First-principles data

| Compound | Symmetry | Case | Method | Remark | Substitution energy [eV] |
|---|---|---|---|---|---|
| TiGeSe₆ | #2 | Zr-on-Ti substitution, 1 out of 4 | vdW-DF3-opt2 | doubtful: it includes the strain energy of another functional's geometry | -0.57 |
| chalcopyrite cadmium germanium arsenide | - | Mn-on-Cd substitution, 1 out of 8 | GGA-PBEsol | doubtful | 0.74 |
| Ta2CrC3 | P-3m1 | Nb substituting for Cr, 1 in 8 | HSE | doubtful: the cell isn't fully relaxed | -1.65 |
| Hf₃Cu₄Si₄ | #12 | Ga-on-Si substitution (3-fold site), 1 out of 12 | PET-OMAD-S (machine-learned potential) | - | 0.48 |
| lead(II,IV) oxide | #55 | Fe-on-Pb substitution (site 2 of 2), 1 out of 12 | r²SCAN | - | 0.49 |
| K₄MgCdSn₂ | #187 | Ba-on-K substitution (next to 4 K, 3 Mg and 4 Sn), 1 out of 16 | r2SCAN+SOC | doubtful: it includes the strain energy of another functional's geometry | -0.50 |
| Ru₄Ir | #166 | Cu-on-Ir substitution, 1 out of 7 | r²SCAN | - | 0.74 |
| BeZnS2 | P-4m2 | Te substituting for S, 1 in 16 | PET-OMat-S (machine-learned potential) | - | 1.57 |
| BaNb₄O₆ | #123 | Ca-on-Ba substitution, 1 out of 4 | HSE | doubtful: it includes the strain energy of another functional's geometry | 0.88 |
| L12 AuCu₃ | - | Ca-on-Cu substitution, 1 out of 24 | r²SCAN | - | 0.11 |
| cubic indium nitride | - | Li-on-In substitution, 1 out of 27 | DFT-LDA | doubtful: it includes the strain energy of another functional's geometry | 2.63 |
| cubic triniobium tin | - | Pd-on-Nb substitution, 1 out of 24 | PET-MAD-S 1.6 (machine-learned potential) | - | 0.09 |